With ωB97M-V//PBE0-D3(BJ), we obtain for the gas-phase reaction Si(NMe2)2(OH)2 → Si(NMe2)(OH)2 + NMe2 (remark: not checked against measurements) a bond strength as the dissociation enthalpy at T = 298 K of 425.1 kJ mol⁻¹, a Gibbs free energy of reaction at 298 K and 1 bar of 367 kJ mol⁻¹, a Gibbs free energy of reaction at 500 K and 1 bar of 327 kJ mol⁻¹ and a Gibbs free energy of reaction at 700 K and 1 bar of 287 kJ mol⁻¹.
With rev-vdW-DF2//r²SCAN+rVV10, we obtain for the reaction O-SiMe3* + H2O2 → O-SiMe2(OMe)* + H2O (oxidant's insertion; following O-H* + SiMe3(NMe2) → O-SiMe3* + HNMe2; the grafted Si is bonded to one O of the surface) on SiO2(101) surface (α-cristobalite) bearing 4.9 OH/nm² as single silanols (1.63 nm² cell) (remark: not checked against measurements) an activation energy with respect to the adsorbed reactant of 1.13 eV, a TS energy vs. separated reactants of 0.44 eV and a reverse reaction barrier relative to the adsorbed product state of 4.54 eV.
Calculations on dissociative electron attachment to gas-phase SnHF2 yielding H⁻ and SnF2 with PBE0-D3(BJ)//ωB97X-D3(BJ) (remark: not checked against measurements) yield a thermochemical threshold at 0 K of 0.24 eV.
Calculations on e + Rh(CO)(NO) → CO + Rh(NO)+ + 2e (dissociative ionization, gas phase) with ωB97M-V//ωB97X-D3(BJ) (remark: not checked against measurements; unsure, as CCSD(T) disagrees) yield a thermochemical threshold at 0 K of 9.46 eV.
With r²SCAN on HSE06 geometries, we obtain for a complex of C at the Al position and an Al-site vacancy in sapphire (Al2O3) (charge +3, spin 5/2, about C1 symmetry, nucleus: Al with 6 O at 1.91 to 1.93 Å, part of the defect, 3.69 Å from the atom with the most spin) (remark: the isotropic part lacks core polarization) an isotropic ²⁷Al HFCC of -0.50 MHz and a b(²⁷Al) = (A∥ − A_iso)/2 of 0.18 MHz.
Calculations on the bond scission of adsorbed CH3CH2CH2 that gives CH3CHCH2* and H* on iridium (211) with harmonic transition-state theory on rev-vdW-DF2 (remark: this method missed its lab check on barriers) yield a lg(k_fwd/s⁻¹) at 200 °C of 11.2, a lg(k_fwd/s⁻¹) at 300 °C of 11.4, a lg(k_fwd/s⁻¹) at 400 °C of 11.6 and a log10(k_rev/s⁻¹) at 300 °C, per site at unit coverages of 4.3.
Calculations on the nearest metal to an H on metal at an O vacancy holding one H (charge -1; with two electrons trapped on metals) in amorphous In-Ga-Zn-O (In:Ga:Zn = 5:1:6) with LAK on r²SCAN geometries (remark: such values missed their lab check; a learned potential made the glass; most sites may ionize in a larger cell; some sites aren't minima in HSE06; some sites include a lasting rearrangement of the glass; most sites are probably less stable than at charge +1) yield a mean absolute ⁷¹Ga quadrupolar coupling constant C_Q over 4 sites where that atom is Ga of 19.0 MHz, a min abs(C_Q) of ⁷¹Ga for 4 sites with Ga as that atom of 15.3 MHz, a max abs(C_Q) of ⁷¹Ga for 4 sites with Ga as that atom of 25.7 MHz and a 1σ spread in the absolute ⁷¹Ga quadrupole coupling constant C_Q across 4 sites where the atom is Ga of 4.6 MHz.
Calculations on zirconium on a boron site at a coherent twin boundary (CTB) on (111) in cubic BN (space group F-43m) (a rotation twin, charge +1) with HSE06 on r²SCAN geometries (remark: not checked against measurements) yield a dopant segregation energy at the site closest to the fault plane, taken from the side of the polar fault with the lower dopant energy, negative values meaning segregation is favored of -0.116 eV and a dopant segregation energy at the most favorable site near the fault, taken from the side of the polar fault with the lower dopant energy, negative values meaning segregation is favored of -0.599 eV.